1. PdPtAu4 (Amm2): r²SCAN field gradient's asymmetry (Pd) 0.01, field gradient Vzz (Pt) -1.81 ×10²¹ V/m², field gradient's asymmetry (Pt) 0.74
2. CaHfTi2O7 (P-1), Al on Ti's site, site 2i at 0.37 0.13 0.75, in the growth that favours it most: r2SCAN with HSE06 band edges formation energy with Fermi level in mid gap 0.14 eV
3. CoPt2Zn (P4/mmm, no. 123): r²SCAN spin polarisation at Fermi level -25 %
4. Ag2MnS4Si (I-42m, no. 121): r2SCAN + SOC orbital moments (spins along a, Mn) 0.003 μB, orbital moments (spins along [0 0.90 1], Mn) 0.005 μB
5. Ba2F5O8Si2Y3 (Pba2, no. 32), electron transport: r2SCAN + SOC Seebeck coefficient at 300 K (doping 1e+21 per cm³) 5 μV/K
6. NbAs(001) on an Y2GeO5(20-1) substrate: r2SCAN+rVV10 (remark: this method failed a lab check: work of separation) work of separation 0.56 J/m²
7. BaFe2O4 (P6322, no. 182): r2SCAN + SOC orbital moments (spins along c, Fe) 0.015 μB, orbital moments (spins along a, Fe) 0.016 μB
8. BiC2Y4 (Cmcm, no. 63): r²SCAN calculated band gap 0.00 eV
9. InIrRuY2 (Imm2, no. 44): r²SCAN field gradient's asymmetry (Ru) 0.12
10. BiCa2EuNa3Sb2 (Amm2, no. 38): r2SCAN+U Curie Weiss temperature -3.5 K
11. GaLa2N3 (C2/c, no. 15): r2SCAN + SOC undoped Seebeck coefficient (900 K) -311 μV/K
12. HgLiPS4 (I-4, no. 82): r²SCAN field gradient Vzz (Hg) 7.19 ×10²¹ V/m², field gradient's asymmetry (Hg) 0.00
13. Ca2AuZn2As3 (P63/mmc): r²SCAN field gradient Vzz (Au) 48.2 ×10²¹ V/m², field gradient's asymmetry (Au) 0.00, quadrupole coupling size (Au) 637 MHz, highest NQR line (Au) 319 MHz
14. AuCoZr2 (Amm2, no. 38): r²SCAN field gradient Vzz (Au) 36.3 ×10²¹ V/m², field gradient's asymmetry (Au) 0.09
15. Ba6I3IrTe2 (C2/m, no. 12): r2SCAN+rVV10 formation energy -1.58 eV per atom
16. CoPt6V2 (Fmmm, no. 69): r2SCAN + SOC orbital moments (spins along a, Co) -0.006 μB, orbital moments (spins along c, Co) -0.001 μB
17. SbScSe3 (R3m, no. 160), Te_Sb center: HSE06 transition level above valence band (+1/-3) 0.31 eV, transition level below conduction band (+1/-3) 0.93 eV
18. BaSrTi2O6(110) [perovskite (100)] on a TlBiS2(01-12) substrate: r2SCAN+rVV10 with HSE06 band edges (remark: this method missed its lab check) conduction offset (film less substrate) 0.52 eV
19. SrAuZn11 (C2/m): r²SCAN quadrupole coupling size (Au) 32.2 MHz, highest NQR line (Au) 16.2 MHz
20. K3Y(BO3)2 (Pnnm), at 300 K: r²SCAN lattice thermal conductivity in 100 nm grains 1.2 W/(m K), lattice thermal diffusivity 0.59 mm²/s, heat capacity weighted anharmonic linewidth percent of frequency 5.3
21. AuRh3Zr4 (Imm2, no. 44), gold-197 Mössbauer spectra: r²SCAN quadrupole splitting (Au) 2.69 mm/s, field gradient Vzz (Au) 25.4 ×10²¹ V/m², field gradient's asymmetry (Au) 0.02
22. Ca2BiZrO6 (R3): r²SCAN volume 14.1 Å³ per atom
23. Bi2Se3O10(110) on a LaOS(110) substrate: r2SCAN+rVV10 with HSE06 band edges (remark: this method missed its lab check) conduction offset (film less substrate) -1.34 eV
24. AuB2Pt2 (I4/mmm, no. 139): r²SCAN field gradient Vzz (Pt) -11.4 ×10²¹ V/m², field gradient's asymmetry (Pt) 0.00, field gradient Vzz (Au) 16.1 ×10²¹ V/m², field gradient's asymmetry (Au) 0.00, quadrupole coupling size (Au) 213 MHz, highest NQR line (Au) 107 MHz